DFT results

bare Ag(111), ordered monolayer of the carboxylic acid C12H24O3 (R-COOH → RCOO* + ½ H2, R = 11-hydroxyundecyl), 5.56 molecules per nm², 2 per cell
functional: rev-vdW-DF2
remark: not checked against measurements
reaction energy per molecule (from the uncoated surface and the gas, negative if favourable): -1.27 eV
reaction energy per area (from the uncoated surface and the gas, negative if favourable): -7.1 eV/nm²
work function of the uncoated surface: 4.77 eV

bare Pt(111), ordered monolayer of the carboxylic acid C12H22O2 (R-COOH → RCOO* + ½ H2, R = undec-10-enyl), 5 molecules per nm², 1 per cell
functional: r²SCAN+rVV10 on rev-vdW-DF2 geometries
remark: not checked against measurements
reaction energy per molecule (from the uncoated surface and the gas, negative if favourable): -1.22 eV
work function of the uncoated surface: 5.84 eV